When the recoil ejection of Cl from the surface of surface obtained by adding 8.4 Cl atoms per nm² to bare Cu(110) (0.72 nm² slab at 0 K, outermost Cl with 2 bonds to substrate Cu, launched at 4.011 eV along the outward normal, single run) is calculated with r2SCAN molecular dynamics, the out-of-plane kinetic energy of the chlorine atom at 13.13 fs is 3.09 eV, the out-of-plane kinetic energy of the chlorine atom at 24.88 fs is 2.17 eV, the out-of-plane kinetic energy of the chlorine atom at 42.28 fs is 1.34 eV and the out-of-plane kinetic energy of the chlorine atom at 64.49 fs is 0.82 eV. When a surface F atom (bonded to 2 Hf, and to Hf of the adsorbate; 0.7 Å below the adsorbate-free surface's top heavy atom) beside intact adsorbed HfCl4 on fluorinated monoclinic HfO2(-111), with 18.3 F per nm² (coverage 0.76 per nm²) is calculated with PBEsol ΔSCF on r2SCAN+rVV10 geometries (remark: its lab check passed, but had no case like this; the surface is metastable, as it has a lower form; partly dissociated, with a bond stretched by over 18%; a bond of the surface opens), the BE(F 1s) relative to E_vac of the surface prior to adsorption (single-line experimental calibration) is 692.46 eV.